DFT results

At the LAK level, monoclinic SrAs3 [C2/m, no. 12] (structure relaxed with r2SCAN, axes chosen so that a > b > c) (remark: without dispersion, so weakly bound layers or chains may lie too far apart; its Fermi surface is small, so slight doping could change this greatly) shows a product ρλ of resistivity and mean free path (constant mean free path, from the conductivity's mean over directions) of 2010 ×10⁻¹⁶ Ω m².

According to B2GP-PLYP-D3(BJ)//ωB97X-D3(BJ), the gas-phase electron-impact dissociative ionization e + S(NH2)2 → H2NS⁺ + NH2 + 2e (remark: not checked against measurements) has a thermochemical threshold energy at 0 K of 11.15 eV.

At the r2SCAN with semicore states level, an O atom (bonded to 1 In, 1 Ga and 1 Zn at 1.93 to 2.09 Å) in InGaZnO4 in the amorphous phase (defect-free quenched configuration #2) (remark: such values missed their lab check; a learned potential made the glass) shows a quadrupole coupling C_Q of ¹⁷O of 3.27 MHz.

According to harmonic transition-state theory on optB88-vdW//rev-vdW-DF2, CH2CHCH(CH2)O(a) → CH2CH(O)CHCH(a) + H(a) on the Mo(110) facet (remark: the same calculation in rev-vdW-DF2 missed its lab check on barriers) has a log10 of the forward rate constant in s⁻¹ (200 °C) of 9.2, a log10 of the forward rate constant in s⁻¹ (300 °C) of 9.9, a log10 of the forward rate constant in s⁻¹ (400 °C) of 10.4 and a log10 of the backward rate constant in s⁻¹ (300 °C, per site at unit coverages) of 3.8.

According to HSE06-D3(BJ)//r2SCAN+rVV10, the etch reaction CaF2(s) + CH3COOH(g) → CaF(CH3COO)(g) + HF(g) of CaF2 (bulk) [Fm-3m] (remark: only r2SCAN+rVV10 has a lab check's verdict) has an overall reaction energy per atom removed of 4.12 eV.

At the ωB97X-D3(BJ) level, gaseous ZrCl3(SMe)⁺ (doublet, cation of: trichloro(methanethiolato)zirconium) shows a Hirshfeld charge on the Zr atom of 0.72 e, a Hirshfeld charge on each Cl atom of -0.08 e, a Hirshfeld charge on the methanethiolato ligand of 0.50 e, a Hirshfeld spin population on the Zr atom of 0.03, a Hirshfeld spin population on each Cl atom of 0.01 and a Hirshfeld spin population on the methanethiolato ligand of 0.94.

According to rev-vdW-DF2, the reaction cyclo[CH(SiCl)CHCHCHCH]* → cyclo[CH(Si)CHCHCHCH]* + Cl* on Si-terminated C49-TiSi2(021) (axes a < c < b) has a Cl-Si distance in the transition state (breaking bond) of 2.57 Å, a magnitude of the transition state's imaginary frequency (rigid slab) of 36 cm-1, a net Bader charge on the adsorbate in the transition state of -1.66 e and a zero-point correction to the forward barrier of -0.02 eV.

At the optB88-vdW//rev-vdW-DF2 level, the reaction Ir(MeCp)(cod)* + O* → Ir(MeCp)* + cyclo[CH(O)CH2CH2CHCHCH2CH2CH]* on Ir(111) (cod: 1,5-cyclooctadiene) (remark: this method puts whole depositions too far uphill) shows a reaction energy (each species adsorbed separately) of -1.79 eV.

According to BEEF-vdW on rev-vdW-DF2 geometries, an ordered monolayer of the phosphonic acid C11H25O3P (R-PO(OH)2 → RPO3H* + H*, R = undecyl, H* on a surface anion) on clean monoclinic HfO2(-111) (grafting density 4.58 molecules/nm², 2 per simulation cell) (remark: not checked against measurements; a proton has passed between the heads, so the equation gives their average form) has a reaction energy per molecule (from the uncoated surface and the gas, negative if favourable) of -2.53 eV.

At the rev-vdW-DF2 level, EtNH2 adsorbed on bare TiN(100) (coverage 0.86 per nm², intact) (remark: the same calculation in r2SCAN+rVV10 missed its lab check) shows an adsorption energy (negative if bound) of -1.04 eV.

At the transition-state theory with Eckart tunneling on PW6B95-D3(BJ)//ωB97X-D3(BJ) level, the formation of Ti(SiCl2F)F3 from TiF4 and SiCl2 via gas-phase insertion (remark: the same calculation in ωB97M-V missed its lab check on rates; a lower saddle may exist; may be far slower at low pressure) shows a log10 of the rate constant in cm³ molecule⁻¹ s⁻¹ (100 °C, high-pressure limit) of -14.3, a log10 of the rate constant in cm³ molecule⁻¹ s⁻¹ (200 °C, high-pressure limit) of -14.3, a log10 of the rate constant in cm³ molecule⁻¹ s⁻¹ (300 °C, high-pressure limit) of -14.2 and a log10 of the rate constant in cm³ molecule⁻¹ s⁻¹ (400 °C, high-pressure limit) of -14.2.

At the HSE06 level, a substitutional zinc impurity complexed with the oxygen interstitial in Si (most stable geometry for each charge state) (remark: the pair may not be bound) shows a transition level above the valence band top at a hydrostatic volume change of +1.5% (-1/-2) of 0.975 eV and a transition level above the valence band top at +1% strain under uniaxial stress along [110] in the most favourable orientation (-1/-2) of 0.952 eV.